HSE06 on r²SCAN geometries run on amorphous In-Zn oxide (In:Zn = 1:2), In atom (bonded to 5 O at 2.09 to 2.22 Å) (the higher in coupling of 2 such), defect-free, quenched sample 7 (remark: such values missed their lab check, which had only other elements; a learned potential made the glass) finished: ¹¹⁵In C_Q = 212 MHz
LAK with a full core hole on r²SCAN geometries run on amorphous InGaZnO4 with a low mass density of 5.24 g cm⁻³, O atom (neighbours Ga at 1.84 Å (which has 4 O), Ga at 1.88 Å (3 O), In at 2.07 Å (5 O); 2.97 Å from the defect) at an O vacancy (charge 0; the missing O was bonded to 1 In, 1 Ga and 1 Zn; nearest metals Ga at 1.5 Å, Zn at 1.7 Å, In at 2.3 Å, Zn at 3.0 Å and Zn at 3.2 Å) (remark: such values missed their lab check; a learned potential made the glass; the structure isn't a minimum in HSE06) finished: O K-edge onset energy relative to that of the same atom in the defect-free cell = -0.56 eV, change in oxygen K-edge X-ray absorption centroid energy from that of the same atom without the defect = -0.01 eV
r²SCAN+rVV10 run on a free-standing (111) film of 6 cation layers cut from monoclinic (P21/c) Hf0.5Zr0.5O2, Hf and Zr in alternate planes, bare, doped with 2 N for O and 1 O vacancy per 49 Å² cell, dopants in the outermost cation layer (remark: not checked against measurements) finished: nitrogen doping energy ΔE for film + NH3 → doped film + H2O = 2.725 eV per N, doping-induced change in the vacuum level difference (dopant-side surface minus opposite surface) = -0.77 eV
G0W0@r²SCAN + r²SCAN+rVV10 relaxation energies run on zinc-blende GaSb, Br(Sb) (remark: an unsure finite-size correction; spin-orbit coupling matters here, and is left out; not converged with the cell's size; not checked against measurements) finished: (2+/+) thermodynamic transition level above the valence band edge = 0.60 eV
harmonic transition-state theory on rev-vdW-DF2 run on Rh(COD)(Cp)(ads) → Rh(cyclo[CCH2CH2CHCHCH2CH2CH])(Cp)(ads) + H(ads) on Rh(100), cod: 1,5-cyclooctadiene (remark: this method missed its lab check on barriers; only an estimate, as no saddle converged) finished: 200 °C forward rate constant, log10(k/s⁻¹) = 7.7, 300 °C forward rate constant, log10(k/s⁻¹) = 8.4, 400 °C forward rate constant, log10(k/s⁻¹) = 9.0, log10 of the probability of reaction per surface impingement from the gas at 300 °C = 0.0
optB88-vdW//rev-vdW-DF2 run on HI on EtCp-precovered Ru(0001) (1.9 EtCp/nm²), surface cell area 1.59 nm² (remark: the same calculation in rev-vdW-DF2 missed its lab check on clean surfaces; an adsorbed state may be short-lived; the clean surface's cell may differ in width) finished: adsorption energy relative to that on the clean surface (positive = destabilized) = 0.09 eV
r²SCAN+rVV10 run on (001) face of fluorinated anatase TiO2 with a terminal F coverage of 4.7 per nm², etch step *TiF + HF(g) → *TiF-F + H (on 1 O) (HF splitting its H-F bond), 1.28 nm² surface cell (remark: the saddle covers only a later part of the step) finished: zero-point energy contribution to the activation energy from the adsorbed state = -0.06 eV, ΔZPE of the transition state relative to the separated reactants = -0.01 eV
r²SCAN+rVV10 run on hydroxylated monoclinic HfO2(-111), with 2.3 terminal OH and 2.3 bridging OH per nm², reaction O-H* + AsCl3 → O-AsCl2* + HCl (first ligand exchange), 1.31 nm² supercell (remark: the reference surface relaxed to a lower form; the surface rearranged as it relaxed) finished: saddle-point distance R(H···Cl) of the bond formed in the reaction = 1.52 angstrom, saddle-point distance R(As···O) of the bond formed in the reaction = 1.73 angstrom, saddle-point distance R(O···H) of the bond broken in the reaction = 1.26 angstrom, saddle-point distance R(As···Cl) of the bond broken in the reaction = 2.91 angstrom, saddle-point imaginary-mode frequency (lower bound) = 362 cm^-1
PBEsol ΔSCF on r²SCAN+rVV10 geometries run on bare α-Al2O3 (0001) substrate, C atom (bonded to 3 H and B; C-B 1.61 Å) of intact adsorbed BMe3, surface coverage 0.73 nm⁻² (remark: not checked against measurements) finished: core-level C 1s binding-energy shift (relative to C bonded to 3 H and B in gaseous BMe3) = -0.72 eV
HSE06 hybrid DFT run on O vacancy with extra SH, near the a-SiO2/a-InGaZnO4 interface, 1.3 Å deep in a-InGaZnO4, measured from interface 1 (remark: one site in one model; a metastable level; the glass itself may hold the carrier; the passivant doesn't stay bonded at the defect; includes a wider rearrangement of the stack; this method missed its lab check) finished: ε(+3/+2) − E_VBM, a-InGaZnO4 = 2.46 eV, ε(+2/+1) − E_VBM, a-InGaZnO4 = 0.98 eV
ωB97X-D3(BJ) run on gas-phase protolysis Ir(acac)3 + CH3OH → Ir(CH3O)(acac)2 + Hacac, Hacac: acetylacetone (enol), acac: acetylacetonate finished: ΔS of reaction at 1 bar and 298 K = 48.5 J/(mol K), zero-point vibrational energy contribution to the heat of reaction = -0.5 kJ mol⁻¹
harmonic transition-state theory on r²SCAN+rVV10//rev-vdW-DF2 run on elementary step SiFN(CH3)2* → N(CH3)2* + SiF* on CoSi2(110) with mixed Co/Si termination (remark: the same calculation in rev-vdW-DF2 missed its lab check on barriers) finished: log₁₀(k_−1/s⁻¹), reverse step, per site with θ = 1 for each reacting adsorbate, T = 300 °C = 1.0
harmonic transition-state theory on optB88-vdW//rev-vdW-DF2 run on reaction MoCp(CO)2* → MoCp(CO)* + CO* on Mo(111) (remark: the same calculation in rev-vdW-DF2 missed its lab check on barriers; an adsorbate's ring lies on the surface, and has nearly left its metal; the saddle has no imaginary mode on a rigid slab) finished: log₁₀(k_−1/s⁻¹), reverse step, per site with θ = 1 for each reacting adsorbate, T = 300 °C = 8.7
r2SCAN meta-GGA run on baddeleyite (ZrO2), Cl(O)–Sr(Zr) center, charge -1, on the O site with 3 Zr at 2.05 to 2.16 Å, atom: Sr with 6 O at 2.29 to 2.51 Å and 1 Cl at 2.75 Å, part of the defect finished: ground-state q_Bader(Sr) = 1.58 e
ωB97M-V/C-PCM//B3LYP-D4 run on H3PO4-mediated Ge–O bond cleavage in Ge(GeH3)2(OH)–OGeH3 in water, a cluster model of germanium's native oxide, 3 extra explicit H2O, [etchant] = 1 M, associative pathway (remark: this method missed its lab check; the change with temperature is unreliable) finished: common logarithm of the transition-state theory (TST) rate per bond per second in 1 molar etchant at 80 °C = 0.9, common logarithm of the transition-state theory (TST) rate per bond per second in 1 molar etchant at 160 °C = 1.1
HSE06-D3(BJ)//r²SCAN+rVV10 run on α-cristobalite SiO2(101) at a hydroxyl coverage of 4.9 nm⁻² (one OH per silanol Si), reaction O-Ge(OMe)3* + Se(SiMe3)2 → O-Ge(OMe)2(Se(SiMe3))* + SiMe3(OMe) (ligand swap with a co-reactant; following O-H* + Ge(OMe)4 → O-Ge(OMe)3* + MeOH; the grafted Ge is bonded to one O of the surface), 1.63 nm² supercell finished: calculated thin-slab E_g including surface states prior to reaction = 7.11 eV, slab HOMO energy vs. vacuum before reaction = -8.29 eV, lowest unoccupied energy level of the starting slab with respect to vacuum = -1.18 eV, calculated electronic gap of the thin slab model with its surface states in the TS structure = 5.25 eV, calculated post-reaction bandgap of the thin slab with surface states included and any volatile product desorbed = 5.52 eV, post-reaction HOMO level of the slab relative to E_vac (any gaseous by-product removed) = -6.81 eV
rev-vdW-DF2 run on atomic H adsorbed on Al-terminated θ-CuAl2(001) precovered with 2.2 hfac per nm², 1.83 nm² cell, hfac: hexafluoroacetylacetonate (remark: this method missed its lab check on clean surfaces; the layer rearranges into a lower form than its reference; the search may have missed a lower arrangement of the layer; the clean surface's cell may differ in width) finished: adsorption energy relative to that on the clean surface (positive = destabilized) = -0.08 eV
DFT (PBEsol) run on a single Zr adatom at a close-packed step of Cu(100) (remark: the same calculation in r2SCAN+rVV10 missed its lab check on metal adatoms; the adatom is metastable, as it's lower once it enters or rearranges the surface) finished: atomic adsorption energy at the ascending step edge, relative to the free atom (negative if bound) = -6.034 eV
rev-vdW-DF2 run on the reaction Mo(C6H6)* → Mo(cyclo[CCHCHCHCHCH])* + H* on Si-terminated Mo3Si(110) precovered with 17.7 Si per nm², 1.35 nm² cell (remark: this method missed its lab check on clean surfaces' barriers; the barrier may be far too high, as the path may not begin at the reactant's lowest pose; the surface itself rearranges; the search may have missed a lower arrangement of the layer; the barrier may be too low, as DFT didn't follow the whole path) finished: activation energy (E_a) relative to the adsorbed reactant state = 1.79 eV
RPBE run on diffusion of the pair of substitutional Ta and a vacancy on Si sites along the Σ11 (113)[1-10] symmetric tilt grain boundary in fluorite NiSi2 (remark: not checked against measurements) finished: defect segregation energy with respect to bulk NiSi2 (negative = bound) = -1.43 eV
rev-vdW-DF2 run on PF3 adsorbed on the Al/Ru-terminated RuAl(110) surface finished: change in zero-point energy upon adsorption = 0.05 eV, net QTAIM charge on the adsorbate = -0.14 e, adsorption-induced work function change at a coverage of one adsorbate per 1.01 nm² = 0.38 eV, highest harmonic vibrational frequency of the adsorbate = 792 cm^-1
HSE06 hybrid DFT run on zinc-blende BN, vanadium atom occupying a B lattice site, charge 0, spin 1, about Td symmetry, nucleus: N with 3 B at 1.52 Å and 1 V at 1.83 Å, 1.83 Å from the atom with the most spin, mean of 4 alike finished: isotropic ¹⁴N hfcc = -3.63 MHz, ¹⁴N dipolar HFCC A_dip (A∥ = A_iso + 2A_dip) = -0.31 MHz, ¹⁴N nuclear quadrupole coupling constant = -2.22 MHz, quadrupolar asymmetry parameter η_Q = 0.00, spin density integrated over the atom's Voronoi cell = 0.016 electrons, PAW-sphere s spin population of the atom = -0.003 electrons
r²SCAN on r²SCAN+rVV10 geometries run on adsorbate-free Pt(111), N atom (bonded to 2 H and C) of intact adsorbed aniline, surface coverage 0.94 nm⁻² finished: ground-state partial charge on N from Bader analysis = -1.30 e, Bader charge on core-ionised N, counting the hole's positive charge = -1.32 e, increase in the adsorbate's Bader electron population with the core hole (an overestimate of the charge transfer) = 0.67
HSE06 hybrid DFT run on interstitial H near the interface of GeO2 on Ge(111), 2.2 Å into the amorphous GeO2 from interface 1, bonded to 1 O at charge +1, bonded to 1 O at charge -1 (remark: one site in one model) finished: net spin moment, q = +1 = 0.00 Bohr magnetons, closest-neighbor bond length of the H atom, to O, charge state +1 = 1.022 angstrom, IAO charge of the H atom, charge state +1 = 0.39 e